Computed values

- AgMg2InSe4 (Cm, #8): an optimally tuned hybrid (PBE-based) tuned short-range Fock exchange fraction α 33.6 %, spread of the Wannier function used for tuning 2.38 Å²
- Li3CuV4O12 (C2, #5): an optimally tuned hybrid (PBE-based) tuned short-range Fock exchange fraction α 19.0 %, spread of the Wannier function used for tuning 3.82 Å²
- La2BeO4 (Pnma): an optimally tuned hybrid (PBE-based) tuned short-range Fock exchange fraction α 24.4 %, spread of the Wannier function used for tuning 1.53 Å²
- Cu2CdGeTe2S2 (C2, #5): an optimally tuned hybrid (PBE-based) tuned short-range Fock exchange fraction α 26.6 %, spread of the Wannier function used for tuning 0.72 Å²